Computed values

InGaZnO$_{4}$ (amorphous, low density, 5.53 g/cm³), O atom (bonded to 1 In and 3 Zn; 3.88 Å from the defect) at an O vacancy holding two H (charge +2; as one H on metal and a hydroxyl; the missing O was bonded to 1 Ga and 2 Zn; nearest metals Ga at 2.1 Å, Zn at 2.2 Å, Zn at 2.5 Å, Zn at 3.3 Å and Ga at 3.9 Å)
functional: r2SCAN
remark: such values missed their lab check; a learned potential made the glass
nuclear quadrupole coupling constant C_Q of ¹⁷O: 1.86 MHz
quadrupole asymmetry parameter η: 0.47